Calculated properties

| crystal | space group | case | functional | remark | result |
|---|---|---|---|---|---|
| a-InGaZnO (In:Ga:Zn = 10:1:1) | - | O atom (bonded to 4 In; 2.87 Å from the defect) at an O vacancy with one H 2.5 Å away (charge -1; as H on metal; the missing O was bonded to 2 In and 1 Ga; the metals nearest to the vacant site are In at 1.4 Å, Ga at 1.6 Å, In at 2.2 Å, In at 3.2 Å and In at 3.5 Å) | HSE06 on r2SCAN geometries | such values missed their lab check; a learned potential made the glass; metals trap two of the electrons, and in HSE06 such forms are almost never as stable as charge +1 | ¹⁷O NMR quadrupolar coupling parameter C_Q 2.80 MHz |
| hydroxylated (-111) face of monoclinic-phase ZrO2 bearing 4.5 bridging OH groups per square nanometer | - | C atom (bonded to 2 H, C and Al, and to Zr of the surface) of intact adsorbed AlEt3, at a coverage of 0.75/nm² | PBEsol ΔSCF on r2SCAN+rVV10 geometries | not checked against measurements; a bond of the surface opens | XPS chemical shift of C 1s with respect to C bound to 2 H, C and Al in gaseous triethylaluminium -1.26 eV |
| a-InGaZnO (In:Ga:Zn = 1:2:1) | - | O atom (neighbours Ga at 1.85 Å (which has 4 O), Zn at 1.92 Å (4 O), In at 2.06 Å (4 O); 3.03 Å from the defect) at an O vacancy (charge 0; the missing O was bonded to 1 In, 1 Ga and 1 Zn; nearest metals Ga at 1.7 Å, Zn at 1.7 Å, In at 2.9 Å, Ga at 3.1 Å and Ga at 3.2 Å), spectral broadening 1 eV, measured ZnO peak used as the energy calibration standard | r2SCAN with half a core hole | not checked against measurements; a learned potential made the glass; includes a lasting rearrangement of the glass | σ_peak (O K-edge absorption, 1st of 3 peaks) 0.91 Mb; O K-edge XANES peak height (absolute cross section, 2nd of 3 peaks) 1.13 Mb; oxygen K-edge X-ray absorption cross section at peak 3 of 3 0.49 Mb |
| initially bare ZrN(100), after replacing 9.5 N per nm² by 3 F each | - | 0.84 nm² cell | r2SCAN+rVV10 | a rebuilt layer, which a real surface needn't reach; its electronic state is in doubt | average Bader charge, before surface modification, on surface Zr atoms that receive 1 added F 1.91 e; mean net atomic charge (Bader) after modification, surface Zr with 1 added F neighbors 1.92 e; mean Zr–N back-bond length before modification, for back bonds that stay intact, surface Zr bonded to 1 of the added F 2.288 Å; ⟨d(Zr–N)⟩ of the intact back bonds after modification for surface Zr bonded to 1 of the added F atoms 2.264 Å |
| gaseous SiMe3(NH2) | - | name: aminotrimethylsilane | binary-encounter-Bethe (BEB) theory on G0W0 levels//ωB97X-D3(BJ) | not checked against measurements | total electron impact ionisation cross-section at 10 eV 0.0614 Å²; total electron impact ionisation cross-section at 12 eV 0.527 Å²; total electron impact ionisation cross-section at 15 eV 2.09 Å²; total electron impact ionisation cross-section at 20 eV 5.88 Å²; total electron impact ionisation cross-section at 30 eV 11.2 Å²; total electron impact ionisation cross-section at 50 eV 15.3 Å² |
| ScF3(100) at its fivefold site | - | reaction Sc* + 3 F* + 3 Hdmae(g) → Sc vacancy + Sc(dmae)3(g) + 3 HF(g) (dmae = 2-dimethylaminoethoxide) at a top Sc atom (originally bonded to 5 F), in-plane supercell area: 1.62 nm2 | RPBE//r2SCAN+rVV10 | r2SCAN+rVV10 missed its lab check on which materials etch; includes a rearrangement of the surface; the vacancy's form may be peculiar to r2SCAN+rVV10 | ΔE_overall per atom removed 5.95 eV |
| gallium mononitride | - | calcium replacing gallium complexed with phosphorus replacing nitrogen, spin-polarized, total moment 1 μB at charge state 0 and 0 μB at charge state -1 | HISS | the pair isn't bound at some charges | configuration-coordinate difference ΔQ between the q = 0 and q = -1 equilibrium geometries 2.17 amu^½ Å; largest atomic displacement between the 0 and -1 charge states 0.18 Å |
| S on Si's site with added H near the interface of pseudomorphic Si0.75Ge0.25 on Si(001) | - | 3.4 Å into the Si from interface 1 | TASK | one site in one model; the same calculation in HSE06 missed its lab check | +1/0 CTL relative to the Si0.75Ge0.25 VBM 0.65 eV |
| adsorbed W(CO)6 on clean InP(110) | - | undissociated, 0.68 molecules/nm² | r2SCAN+rVV10 | - | adsorbate net charge from Bader analysis -0.06 e; adsorption-induced vacuum level shift -0.40 eV |
| cubic BN (F-43m) with Zn on 3.12% of the B sites (2.7×10²¹ cm⁻³) | - | periodic array of neutral dopants, at the undoped r2SCAN lattice, no spin-orbit coupling | TASK on r2SCAN geometries | not checked against measurements; its carriers are neither clearly free nor bound; the valence band edge is ill-defined | energy of the lowest minority-spin VBM-derived level relative to the undoped VBM -0.621 eV; spectral weight of the lowest-energy component of the split valence band maximum in the minority-spin channel 38 %; doping-induced energy shift of the second-lowest VBM sublevel, minority spin 0.507 eV; 2nd-lowest E_v sublevel spectral weight (minority spin) 57 % |
| rhombohedral barium metatitanate | - | silver replacing barium, best-case growth conditions for incorporation, μ_Ag = 0 eV and μ_Ba = -5.79 eV with the elemental standard states as zero | r2SCAN with HSE06 band edges + a polaron self-interaction correction | not checked against measurements | formation energy E_f of the defect with charge 0 for a Fermi level at the top of the valence band 2.17 eV |
| bare tetragonal SrTiO3(001), TiO2-ended | - | ordered monolayer of the sulfonic acid C6H6O3S (R-SO3H → RSO3* + H*, R = phenyl, H* on a surface anion), molecules packed at 4.95 per nm², 3 to a cell | optB88-vdW on rev-vdW-DF2 geometries | this kind of calculation missed its lab check; such changes were mostly too negative | vacuum level shift ΔE_vac on coating, excluding band bending -0.91 eV |
| amorphous Ga-Zn oxide (Ga:Zn = 2:1) | - | Ga atom (neighbours O at 1.88, 1.92, 1.99 and 2.00 Å; nearest metal Ga at 2.91 Å; 1.65 Å from the defect) with the most spin in its sphere at an O vacancy (charge +1; the missing O was bonded to 2 Ga and 1 Zn; nearest metals Ga at 1.6 Å, Zn at 1.8 Å, Ga at 3.1 Å, Zn at 3.3 Å and Ga at 3.5 Å) | HSE06 on r2SCAN geometries | a learned potential made the glass; this form is never the stable one in HSE06 | s-channel spin population in the atom's projector augmented-wave sphere 0.120 electrons; l = 1 projected spin population in the atom's PAW augmentation sphere 0.085 electrons; local d spin magnetization in the PAW sphere 0.009 electrons |
| the aqueous cleavage of the Si-N bond of Si(NHSiH3)2(NH2)-NH2 (a cluster model of silicon nitride) by OH⁻ with N(CH3)4⁺ | - | 3 further explicit waters, etchant at 1 mol/L, its parts already together, associative path | ωB97M-V/C-PCM//B3LYP-D4 | this method missed its lab check | free energy of the pre-reaction complex with respect to the isolated reactants at 25 °C 30.9 kJ mol⁻¹; Gibbs free energy of the first transition state (Si-O bond formation) relative to the separated reactants at 25 °C 51.7 kJ mol⁻¹; G(first intermediate, adduct) − G(separated reactants) at 25 °C 21.1 kJ mol⁻¹; ΔG(separated reactants → adduct Int2) at 25 °C 14.3 kJ mol⁻¹; TS3 free energy vs. free reactants (Si-N bond rupture, 25 °C) 11.5 kJ mol⁻¹; Gibbs energy ΔG of the post-reactive complex relative to the reactants at infinite separation (25 °C) -51.4 kJ mol⁻¹ |
| alpha-Al2O3 | R-3c | Ni on Al's site, charge -1, spin 1, about C3 symmetry, nucleus: O with 3 Al at 1.81 to 1.92 Å and 1 Ni at 1.98 Å, 1.98 Å from the atom with the most spin, mean of 6 alike | hybrid DFT (HSE06) | - | principal component of A(¹⁷O) with the smallest absolute value -15.3 MHz; ¹⁷O principal hyperfine coupling constant (middle by magnitude) -15.3 MHz; ¹⁷O HFC principal value A_ii (greatest in magnitude) -30.3 MHz; core spin-polarisation contribution to A_iso(¹⁷O) 3.06 MHz |
| cubic yttrium sesquioxide | - | aluminum replacing yttrium complexed with aluminum replacing yttrium, charge -1, spin 1/2, on the Y site with 6 O at a mean 2.28 Å and the Y site with 6 O at a mean 2.28 Å, about C1 symmetry, nucleus: Y with 6 O at 2.21 to 2.41 Å, with the most spin | DD-PBE0 on HSE06 geometries | hardly checked against measurements for such a metal; the orbital term is left out, and may be large; the isotropic part lacks core polarization | ⁸⁹Y isotropic hyperfine coupling constant -48.4 MHz; ⁸⁹Y dipolar hyperfine coupling constant T (A∥ = A_iso + 2T) -4.19 MHz |